Simulation summary

- cubic Y2O3 [Ia-3, #206], diffusion of the F_O-V_O complex, path: the lowest for long-range travel, charge +1: PBEsol (remark: a rival form or path lies close; not checked against measurements) migration volume (positive if pressure raises the barrier) -0.6 Å³, slope of the migration barrier with tensile biaxial strain in the (001) plane (minimum over orientations) -98 meV/%, slope of the migration barrier with tensile biaxial strain in the (001) plane (maximum over orientations) 60 meV/%, slope of the migration barrier with tensile strain under uniaxial stress along [110] (minimum over orientations) -66 meV/%, slope of the migration barrier with tensile strain under uniaxial stress along [110] (maximum over orientations) 44 meV/%
- P-substituted Si3Ge (P-4m2 host, 2.08% P occupancy of the Si sites, 7.5×10²⁰ dopants per cm³), ordered alloy, periodic array of neutral dopants, site beside 4 Si, at the undoped r2SCAN lattice, site symmetry -42m, no spin-orbit coupling: HSE06 on r2SCAN geometries (remark: not checked against measurements; another form is close in energy, and other methods may prefer it; the sampled k-points may miss some valleys) Fermi level above the conduction band edge 0.367 eV
- amorphous Al2O3 with 7.2 OH per nm², carrying the product of O-H* + WCl5 → O-WCl4* + HCl, reaction WCl4* + H2 → WHCl3* + HCl, 1.11 nm² cell, gas at 10 Pa: transition-state theory on HSE06-D3(BJ)//r2SCAN+rVV10 (remark: not checked against measurements; one patch of a glass that a learned potential made; the precursor's own reaction is doubtful; the slab has a lower form) log10 of the net rate per site in s⁻¹, ignoring competing reactions (150 °C) -9.8, log10 of the net rate per site in s⁻¹, ignoring competing reactions (250 °C) -7.4, log10 of the net rate per site in s⁻¹, ignoring competing reactions (350 °C) -5.8, log10 of the net rate per site in s⁻¹, ignoring competing reactions (450 °C) -4.7
- OH/H-terminated Si(100)-(2×1) (one of each per dimer, all OH on the same side of the dimer row), band of the rock of CH2 bonded to C and N (mixed with the rock of CH3 bonded to C; rock of CH3 bonded to N; the higher in wavenumber of 2 such; one mode per cell) at the reacting site after the step O-H* + Hf(NEtMe)4 → O-Hf(NEtMe)3* + HNEtMe, cell area 1.2 nm²: rev-vdW-DF2 (remark: the product may have lower forms) harmonic wavenumber 1123 cm-1
- [Cu(C3H4N2)(H2O)3]+ in water, roughly seesaw, singlet, ligand bound by 1 ring N, protonated at ring N; ligand, in any protonation state: pyrazole: B3LYP-D4/C-PCM with no outer waters bond length from Cu to the ligand's ring N 1.929 Å, shortest bond length from Cu to water 2.018 Å, longest bond length from Cu to water 2.532 Å
- the aqueous conversion of [MoO3Cl2(H2O)]²⁻ (distorted octahedral, singlet) to [MoO3Cl2]²⁻ (trigonal bipyramidal, singlet), balanced by liquid water: ωB97M-V/SMD//B3LYP-D4 with no outer waters (remark: not checked against measurements) standard Gibbs energy change at 25 °C -6.5 kJ/mol
- the gas-phase dissociation GeMe3(OtBu)⁺ → GeMe2(OtBu)⁺ + CH3: ωB97M-V//ωB97X-D3(BJ) (remark: not checked against measurements) dissociation energy at 0 K 0.90 eV
- N-(trimethylsilyl)dimethylamine on clean Co(0001), non-dissociative adsorption, θ = 1.19 nm⁻²: r2SCAN+rVV10 (remark: this method missed its lab check) adsorption energy (negative if bound) -1.08 eV
- amorphous InGaZnO4 of low density (4.75 g/cm³), O atom (bonded to 1 In, 1 Ga and 2 Zn at 1.89 to 2.29 Å), defect-free, quenched sample 7: r2SCAN with semicore states (remark: such values missed their lab check; a learned potential made the glass; the sign means little, as η is near 1) quadrupole coupling C_Q of ¹⁷O 1.68 MHz
- bimolecular gas-phase exchange TiI4 + Al(CH3)3 → Ti(CH3)I3 + Al(CH3)2I: ωB97X-D3(BJ) reaction entropy at 298 K and 1 bar 25.3 J/(mol K), zero-point contribution to the reaction enthalpy 0.1 kJ/mol
- In-Ga-Zn oxide (amorphous, 5:1:3 metal atomic ratio), O atom (bonded to 3 In; 1.91 Å from the defect) at interstitial H (charge +1; as a hydroxyl; nearest metals In at 2.3 Å, In at 2.5 Å, In at 2.6 Å, Ga at 2.6 Å and In at 3.2 Å): LAK on r2SCAN geometries (remark: such values missed their lab check; a learned potential made the glass) quadrupole coupling C_Q of ¹⁷O 4.44 MHz
- formation of the CuO⁺/O⁻ ion pair in electron collisions with free CuO2 molecules: CCSD(T)//ωB97X-D3(BJ) (remark: not checked against measurements; a ground state's spin is unsure) thermochemical threshold energy at 0 K 10.42 eV
- H-covered 2×2 GaP(001) surface, reaction In(CH3)3(g) + H* → In(CH3)2* + CH4(g) (exchange with a surface group; the molecule's C atom bonds to the surface group's H atom, and the rest of the molecule stays on the surface) at a surface P atom, a single H on every dimer, surface cell of 1.18 nm²: HSE06-D3(BJ)//r2SCAN+rVV10 (remark: not checked against measurements) activation barrier (from the adsorbed state) 0.87 eV, transition-state energy (relative to the separated reactants) -0.27 eV, reverse barrier (from the adsorbed products) 1.75 eV, overall barrier (largest rise from any state to a later one, desorption included) 0.87 eV
- the reaction IrF6(g) + 3/4 Si2H6(g) → Ir(s) + 3/2 SiF4(g) + 9/4 H2(g): RPBE//rev-vdW-DF2 (remark: this method missed its lab check, putting depositions too far uphill) electronic reaction energy -13.00 eV, reaction free energy with each gas at 1 bar (200 °C) -14.04 eV, reaction free energy with each gas at 1 bar (300 °C) -14.24 eV, reaction free energy with each gas at 1 bar (400 °C) -14.45 eV
- polar Pca2₁ phase of HfO2 with 12.5 cat.% Nb and N on 6.25% of anion sites, zero external stress, one Hf28Nb4O60N4 SQS supercell, one domain, index 1 for the long axis and 3 for the polar axis, pointing along P relative to fluorite: LDA (remark: not checked against measurements) piezoelectric constant e33 -1.26 C/m², piezoelectric constant e31 -1.40 C/m², piezoelectric constant e32 -1.36 C/m², piezoelectric constant e15 -0.28 C/m², piezoelectric constant e24 0.72 C/m²
- 4H-SiC(0001) with single-bilayer steps and hydrogen passivation everywhere but the reaction site, reaction NH3(g) → NH2* + H* (dissociative adsorption; NH2 goes to the Si atom and H to the C atom) at an atom of a step's edge and a top atom bonded to it (bare C and bare Si), 2.62 nm² surface cell: RPBE//r2SCAN+rVV10 (remark: not checked against measurements) adsorption energy before reaction (negative if bound) -1.20 eV, reaction energy (from the separated reactants to the product) -2.83 eV